Task: estimate the HSE06-D3//r2SCAN+rVV10 result for thiophene adsorbed on dried amorphous SiO2, with strained, exposed Si and 1.4 free OH per nm² (non-dissociative adsorption, θ = 0.69 nm⁻²) (remark: the same calculation in r2SCAN+rVV10 missed its lab check; one small patch, and a learned potential made the glass; the surface is metastable, as it has a lower form).
Answer: adsorption energy (negative if bound) -0.73 eV

Task: estimate the LAK on r2SCAN geometries result for an O atom (bonded to 1 In, 1 Ga and 2 Zn; 2.68 Å from the defect) at interstitial H (charge -1; as H on metal; nearest metals Zn at 1.7 Å, In at 1.9 Å, Zn at 2.4 Å, In at 3.1 Å and Ga at 3.5 Å) in amorphous InGaZnO4 (remark: such values missed their lab check; a learned potential made the glass; usually not the lowest form at this charge).
Answer: quadrupole coupling C_Q of ¹⁷O -1.85 MHz

Q: What does RPBE//rev-vdW-DF2 give for SiClF adsorbed on Ni/Si-terminated NiSi(111) (remark: the same calculation in rev-vdW-DF2 missed its lab check; some starts fell apart, so it may be short-lived)?
A: The formation energy (against HF(g), SiH4(g), HCl(g) and H2(g)) is -2.22 eV.

Task: estimate the r2SCAN with HSE06 band edges result for interstitial Ag in monoclinic ZrO2 in P21/c (remark: a further charge may be stable; a lower state may be missing).
Answer: highest stable charge 3 e and lowest stable charge -1 e

Task: estimate the r²SCAN result for one additional O atom incorporated in an amorphous Mo2C matrix (arithmetic mean over the sampled cells, lowest-energy position) (remark: a learned potential made the glass).
Answer: distance from O to the nearest host atom 2.05 Å and coordination number of O 4.7

Task: estimate the HSE06 on r2SCAN+rVV10 geometries result for the 180° domain wall on (010) in polar orthorhombic (Pca21) HfO2 (with the tetragonal pattern reversed and the polar layers in register, which is locally Pbca, at -2% biaxial strain across the polar axis) (remark: not checked against measurements).
Answer: calculated band gap (of a single domain, on the supercell's k-mesh) 6.11 eV, calculated band gap (with the walls, on the supercell's k-mesh) 6.04 eV, valence band edge relative to a single domain's -0.02 eV and conduction band edge relative to a single domain's -0.09 eV

Q: What does optB88-vdW//r2SCAN+rVV10 give for the reaction C6H17N2Si* + H2 → SiMe2(NMe2)2 + H* at a full inhibitor layer of bis(dimethylamino)dimethylsilane (bound by SiMe2(NMe2)2 → SiC6H17N2* + ½ H2; 1.9 per nm²) on bare Ru(0001) surface (lateral cell area: 1.57 nm²) (remark: r2SCAN+rVV10 missed its lab check on layers' densities and losses; the reference surface relaxed to a lower form)?
A: The activation barrier (from the adsorbed state) is 0.43 eV, the transition-state energy (relative to the separated reactants) is 0.35 eV, the largest barrier from a minimum on the path itself is 0.67 eV, the reaction energy (from the separated reactants to the adsorbed products) is -0.55 eV, the reaction energy (from the separated reactants to the separated products) is 0.56 eV and the desorption energy of the gaseous product is 1.11 eV.

Task: estimate the HSE06 + transition-state theory with r2SCAN prefactors result for vacant O site in amorphous In–Zn oxide (In:Zn = 1:3) (153-atom model no. 6) (remark: a learned potential made the glass; not checked against measurements; corrected for the glass's own relaxation).
Answer: log10 of the defect's diffusivity in cm²/s (charge +2, at 100 °C) -19.2, log10 of the defect's diffusivity in cm²/s (charge +2, at 200 °C) -15.1, log10 of the defect's diffusivity in cm²/s (charge +2, at 300 °C) -12.5 and log10 of the defect's diffusivity in cm²/s (charge +2, at 400 °C) -10.8

Task: estimate the r2SCAN-D4//ωB97X-D3(BJ) result for the gas-phase DEA channel Sb(CF3)3 + e⁻ → Sb(CF3)2⁻ + CF3 (remark: not checked against measurements).
Answer: thermochemical threshold energy at 0 K -0.16 eV

Task: estimate the RPBE result for a symmetrical [1-10] tilt boundary on the (337) plane (Σ = 67) in f.c.c. aluminum (remark: not checked against measurements; a lower structure may exist; the work of separation may be too high; may depend on the cell's size).
Answer: work of separation 1.40 J/m²

Task: estimate the r²SCAN result for antisite Ga on the N sublattice (Ga_N) in hexagonal GaN (total spin moment of 1 μB in the -1 charge state and 0 μB in the -2 charge state) (remark: one charge would lose its carrier to a band; this method missed its lab check).
Answer: transition level above valence band (-1/-2) 2.61 eV and transition level below conduction band (-1/-2) -0.25 eV

Task: estimate the RPBE result for the hop of a host Al atom into an adjacent Al vacancy in Al5W in P6_322, No. 182 (Al(6g) → equivalent site, jump length 2.79 Å, fractional displacement (0.33, 0.66, 0)) (remark: not checked against measurements).
Answer: energy barrier 0.55 eV

Task: estimate the HSE06 ΔSCF result for a Si atom (bonded to 4 O at 1.56 to 1.88 Å; 2.9 Å from the defect's centre; 4.9 Å into the amorphous SiO2 from the interface) at an O vacancy (charge +2; 4.4 Å into the amorphous SiO2 from the interface) in a stack of atomistic model 2 of the all-amorphous SiO2-on-InGaZnO4 stack (remark: atoms' shifts narrowly missed their lab check; one small model of the interface; not converged with the cell's size; the frozen core made Si's shifts 12% too large in test molecules).
Answer: core-level Si 2p binding-energy shift (relative to the mean line inside the amorphous SiO2 without the defect) 2.33 eV

Task: estimate the r2SCAN + spin-orbit coupling result for BaPtSi3 in I4mm, No. 107 (cell and coordinates from the r²SCAN meta-GGA).
Answer: ballistic conductance per area (across the (001) plane) 0.336 ×10¹⁵ S/m², ballistic conductance per area (across the (100) plane) 0.460 ×10¹⁵ S/m², ballistic conductance per area (across the (110) plane) 0.449 ×10¹⁵ S/m², ballistic conductance per area (across the (101) plane) 0.448 ×10¹⁵ S/m² and ballistic conductance per area (across the (111) plane) 0.444 ×10¹⁵ S/m²

Q: What does ωB97M-V//ωB97X-D3(BJ) give for gaseous Ge(OiPr) (name: isopropoxogermanium) (remark: not checked against measurements)?
A: The adiabatic electron affinity is 0.63 eV.

Task: estimate the r²SCAN result for the Σ59 (7-13)[11-2] symmetric tilt grain boundary in CsCl-type NiAl (remark: not checked against measurements).
Answer: work of separation 3.47 J/m²